## clean molybdenum (110) versus OH-terminated amorphous SiO2 (4.1 OH/nm²), initial uptake of TaCl5 after the inhibitor (dimethylamino)trimethylsilane (100 Pa; a layer with a one-molecule gap in each cell wherever it stays), precursor supplied at 10 Pa
transition-state theory on optB88-vdW//r2SCAN+rVV10 (no better than guessing on published processes) results
remark: r2SCAN+rVV10 missed its lab check on sticking probabilities; first steps on ideal surfaces, not a film's selectivity; one patch of a glass that a learned potential made; the slab has a lower form; this approach missed its lab check on selectivity; uptake on Mo(110) may be too high
log10 of the uptake rate ratio of Mo(110) to SiO2 at 250 °C: 3.4